First-principles data

r2SCAN+rVV10 run on C9H7IN2O [P-1, #2] finished: electron effective mass me* along the a direction = 1.9 m_e
r2SCAN+rVV10 run on C20H34N4O8Pd [P-1] finished: effective mass of electrons in the [111] direction = 35 m_e
r2SCAN+rVV10 run on Cs2Se5 [P2_12_12_1, #19] finished: electron effective mass me* along the c direction = 0.70 m_e, electron effective mass me* along the a direction = 1.4 m_e, electron effective mass along the b axis = 3.1 m_e
r2SCAN+U run on Mg4NiO5 [C2/m, #12] finished: electron effective mass along the b axis = 2.9 m_e, electron mass 15° off the ab-plane normal = 9.5 m_e, electron effective mass at 15° from the a axis = 13 m_e
r2SCAN+rVV10 run on KCuAu2S2 [C2/m, #12] finished: electron effective mass along the b axis = 0.26 m_e, electron effective mass at 17° from the a axis = 0.40 m_e, electron mass 17° off the ab-plane normal = 1.1 m_e
r2SCAN+rVV10 run on Rb2Cu2SeS [Amm2, #38] finished: electron effective mass me* along the a direction = 0.17 m_e, electron effective mass me* along the c direction = 1.1 m_e, electron effective mass along the b axis = 1.2 m_e
r2SCAN+U run on NbVO4 [P2/c, #13] finished: electron effective mass along the b axis = 2.0 m_e, me* (3° from [101]) = 5.5 m_e, me* (2° from [10−1]) = 12 m_e
r²SCAN run on α-KLuW2O8 finished: me* at 20° from c = 1.9 m_e, effective mass of electrons at an angle of 20° to the normal of the (100) plane = 3.5 m_e, electron effective mass along the b axis = 44 m_e
r2SCAN+rVV10 run on N2O4 [P-1, #2] finished: me* at 39° from the (010) plane normal = 2.1 m_e, me* at 19° from c = 2.4 m_e, electron effective mass at 41° from the b axis = 16 m_e
r2SCAN+rVV10 run on BiSbTe3 [R3m, #160] finished: electron effective mass in the ab plane = 0.13 m_e, electron effective mass me* along the c direction = 0.50 m_e
r2SCAN+rVV10 run on Rb2PaCl6 [P-3m1] finished: electron effective mass in the ab plane = 5.8 m_e
r2SCAN+U run on AuCr3O8 [C2/m, #12] finished: me* (14° from [101]) = 4.2 m_e, electron effective mass along the b axis = 8.2 m_e, me* (18° from [10−1]) = 8.7 m_e
r²SCAN run on Al10Si2O19 [Cmc21] finished: electron effective mass me* along the c direction = 0.46 m_e, electron effective mass me* along the a direction = 0.50 m_e, electron effective mass along the b axis = 0.71 m_e
r2SCAN+rVV10 run on C3BiH9 [P-1] finished: me* (15° from [1−10]) = 0.49 m_e, me* (23° from [111]) = 0.72 m_e, me* (9° from [11−1]) = 2.5 m_e
r2SCAN+rVV10 run on C14H9IN4O2 [P21] finished: electron effective mass along the b axis = 8.2 m_e, effective mass of electrons at an angle of 5° to the normal of the (100) plane = 22 m_e
r2SCAN+rVV10 run on SbSiTe3 [R-3, #148] finished: electron effective mass in the ab plane = 0.13 m_e, electron effective mass me* along the c direction = 0.40 m_e
r²SCAN run on K3Zn2Cl2F5 [I4/mmm] finished: electron effective mass in the ab plane = 0.52 m_e, electron effective mass me* along the c direction = 0.46 m_e
r2SCAN+rVV10 run on C8H9Cl2NO4 [P-1, #2] finished: electron effective mass at 8° from the a axis = 2.4 m_e, electron effective mass at 9° from the b axis = 19 m_e
r2SCAN+rVV10 run on LiHF [Fmmm] finished: electron effective mass me* along the a direction = 0.55 m_e, electron effective mass along the b axis = 0.69 m_e
r²SCAN run on K2Ca(CO3)2 [R-3m] finished: electron effective mass in the ab plane = 0.74 m_e, electron effective mass me* along the c direction = 1.3 m_e
r²SCAN run on MgO [P42/mnm] finished: electron effective mass in the ab plane = 0.38 m_e, electron effective mass me* along the c direction = 0.40 m_e
r2SCAN+rVV10 run on KHfPS5 [C2/m, #12] finished: electron effective mass along the b axis = 0.50 m_e, electron effective mass at 7° from the a axis = 4.4 m_e, electron mass 7° off the ab-plane normal = 12 m_e
r²SCAN run on La2V2N5 [P1] finished: electron effective mass at 2° from the a axis = 1.1 m_e, me* at 2° from the (010) plane normal = 5.0 m_e, me* at 19° from c = 10 m_e
r²SCAN run on Ca8H2As4O [I4/mmm] finished: electron effective mass in the ab plane = 0.74 m_e, electron effective mass me* along the c direction = 1.6 m_e